Simulation summary

compound, symmetry, case, functional, result, measured
ilmenite cadmium metastannate, -, -, HSE, lattice parameter along the a axis 5.474 Å; c-axis length 15.11 Å; mass density 7.090 g/cm3; mean nearest-neighbor separation 2.086 Å, "a = 5.454, c = 14.968 Å (ilmenite); CdSnO3 (perovskite type, Pnma): density 7.615 g/cm³ (X-ray cell volume)"
Ni2GeO4, Fd-3m, -1.5% uniaxial strain along [110], r²SCAN, magnetic moment 0.57 μB per atom, -
ZrSe3, P21/m, +3% biaxial strain in the (001) plane, LAK, median optical excitation energy 4.634 eV, -
Co2MnPd, P4/nmm, -, GGA-PBEsol, longitudinal wave speed c_L in a polycrystal 5.621 km s⁻¹; shear sound speed (polycrystalline) 3.014 km s⁻¹; Debye temperature from elastic constants 440.0 K, -
Mn5FeC2, Pmn21, -, GGA-PBEsol, cell volume per atom 8.8 A^3/atom, -
CHfN3Ti3, P4/mmm, -, vdW-DF2, formation energy -1.67 eV per atom, -
CaO6Pb2Ru, R-3, uniaxial [1-100] strain of +1.5%, PBEsol+DMFT, largest long-lived d-shell local moment in the paramagnetic state 1.259 Bohr magnetons; maximum short-time (τ = 0) d-shell moment 2.037 Bohr magnetons, -
FeGa3, P42/mnm, -, r²SCAN, theoretical band gap 0.60 eV, -
AlAuLiSc, F-43m, -, BLYP, electron effective mass m* 0.77 m0, -
CoRu3V4, P4/mmm, -, AM05, N(E) within ~0.2 eV of E_F 1.329 states/eV per atom; spin polarization near E_F -11.03 %; largest atomic spin magnetic moment 0.815 Bohr magnetons, -
GaHfRh, Pnma, -, r²SCAN, N(E) within ~0.4 eV of E_F 0.445 states/eV per atom, -
Ge6SSe4Te, Cm, under 1.5 GPa pressure, HSE, lattice parameter along the a axis 21.59 Å; lattice parameter b 3.923 Å; c-axis length 6.771 Å; mass density 5.547 g/cm3; mean nearest-neighbor separation 2.602 Å; distance from sulfur to the closest atom in its first coordination shell 2.502 Å, -